Q: What does r²SCAN give for an O vacancy with 2 N in place of 2 O beside it near the interface of amorphous Al2O3 on β-Ga2O3(-201) (1.1 Å into the amorphous Al2O3 from interface 1) (remark: one site in one model; a lower structure may be missing; involves a charge at which two N have bonded as N2 or its anion; the defect moves or rebonds away from this site; includes a wider rearrangement of the stack; not checked against measurements)?
A: The passivation reaction energy (negative if exothermic) exchanging atoms with N2 molecules and O2 molecules (Fermi level at mid-gap of β-Ga2O3) is 5.73 eV.